First-principles data

TiTe3 in P21/m
functional: vdW-DF3-opt1
energy of formation: -0.52 eV/atom

K2PdS2 in Cmc21
functional: r²SCAN+D3(BJ)-ATM
remark: doubtful: it includes the strain energy of another functional's geometry
energy of formation: -1.12 eV/atom